Calculated properties

According to r²SCAN, Ti$_2$CuSn [P4/mmm] has a basal-plane ρλ of 8.555 10⁻¹⁶ Ω m² and a product of resistivity and electron mean free path along the c direction of 14.30 10⁻¹⁶ Ω m².
According to SOGGA11, V$_2$AgCu [P4mm] has a basal-plane ρλ of 7.112 10⁻¹⁶ Ω m² and a product of resistivity and electron mean free path along the c direction of 12.25 10⁻¹⁶ Ω m².